{"compound": "rubidium copper cobalt selenide (RbCuCoSe3)", "space_group": "P21/m", "method": "r²SCAN", "interband imaginary permittivity ε″ at 0.5 eV": 14, "interband imaginary permittivity ε″ at 0.75 eV": 9.0, "interband imaginary permittivity ε″ at 1 eV": 3.9, "interband imaginary permittivity ε″ at 1.25 eV": 5.1, "interband imaginary permittivity ε″ at 1.5 eV": 5.3, "interband imaginary permittivity ε″ at 2 eV": 11}
{"compound": "Hf6IrTe2", "space_group": "P-62m", "method": "r²SCAN", "interband imaginary permittivity ε″ at 0.5 eV": 35, "interband imaginary permittivity ε″ at 0.75 eV": 51, "interband imaginary permittivity ε″ at 1 eV": 29, "interband imaginary permittivity ε″ at 1.25 eV": 27, "interband imaginary permittivity ε″ at 1.5 eV": 35, "interband imaginary permittivity ε″ at 2 eV": 21}
{"compound": "yttrium iron boride (YFe2B2)", "space_group": "I4/mmm", "method": "r²SCAN", "interband imaginary permittivity ε″ at 3 eV": 14, "interband imaginary permittivity ε″ at 5 eV": 9.6}
{"compound": "intermetallic BaMgAg2", "space_group": "R3m", "method": "r²SCAN", "interband imaginary permittivity ε″ at 0.5 eV": 55, "interband imaginary permittivity ε″ at 0.75 eV": 53, "interband imaginary permittivity ε″ at 1 eV": 28, "interband imaginary permittivity ε″ at 1.25 eV": 18, "interband imaginary permittivity ε″ at 1.5 eV": 14, "interband imaginary permittivity ε″ at 2 eV": 7.0}
{"compound": "ordered Hf0.25Ti0.75Si", "space_group": "Pm", "method": "r²SCAN", "interband imaginary permittivity ε″ at 3 eV": 13, "interband imaginary permittivity ε″ at 5 eV": 12}
{"compound": "Sc5Co4Sn", "space_group": "P4/mmm", "method": "r²SCAN", "interband imaginary permittivity ε″ at 0.5 eV": 29, "interband imaginary permittivity ε″ at 0.75 eV": 23, "interband imaginary permittivity ε″ at 1 eV": 21, "interband imaginary permittivity ε″ at 1.25 eV": 19, "interband imaginary permittivity ε″ at 1.5 eV": 19, "interband imaginary permittivity ε″ at 2 eV": 18}
{"compound": "intermetallic Zr4AlSn", "space_group": "I422", "method": "r²SCAN", "interband imaginary permittivity ε″ at 0.5 eV": 60, "interband imaginary permittivity ε″ at 0.75 eV": 35, "interband imaginary permittivity ε″ at 1 eV": 33, "interband imaginary permittivity ε″ at 1.25 eV": 21, "interband imaginary permittivity ε″ at 1.5 eV": 19, "interband imaginary permittivity ε″ at 2 eV": 19}
{"compound": "Sc3RhIn2Al3", "space_group": "P-62m", "method": "r²SCAN", "interband imaginary permittivity ε″ at 3 eV": 13, "interband imaginary permittivity ε″ at 5 eV": 9.1}
{"compound": "Ge2AsTe4", "space_group": "C2/m", "method": "r²SCAN+rVV10", "interband imaginary permittivity ε″ at 0.5 eV": 22, "interband imaginary permittivity ε″ at 0.75 eV": 26, "interband imaginary permittivity ε″ at 1 eV": 30, "interband imaginary permittivity ε″ at 1.25 eV": 31, "interband imaginary permittivity ε″ at 1.5 eV": 32, "interband imaginary permittivity ε″ at 2 eV": 37}
{"compound": "intermetallic HfTiPdAu", "space_group": "P4mm", "method": "r²SCAN", "interband imaginary permittivity ε″ at 3 eV": 16, "interband imaginary permittivity ε″ at 5 eV": 7.4}
{"compound": "intermetallic Mg15Zr", "space_group": "P-6m2", "method": "r²SCAN", "interband imaginary permittivity ε″ at 0.5 eV": 141, "interband imaginary permittivity ε″ at 0.75 eV": 107, "interband imaginary permittivity ε″ at 1 eV": 74, "interband imaginary permittivity ε″ at 1.25 eV": 48, "interband imaginary permittivity ε″ at 1.5 eV": 36, "interband imaginary permittivity ε″ at 2 eV": 17}
{"compound": "intermetallic La2PtZn3", "space_group": "Pmm2", "method": "r²SCAN", "interband imaginary permittivity ε″ at 3 eV": 7.6, "interband imaginary permittivity ε″ at 5 eV": 6.2}